Simulation summary

ωB97X-D3(BJ) gives the gas-phase insertion TiCpCl3 + SiF2 → Ti(SiClF2)CpCl2 an entropy change of the reaction at 298 K and 1 bar of -184.7 J/(mol K) and a ΔZPE of reaction of 7.3 kJ/mol.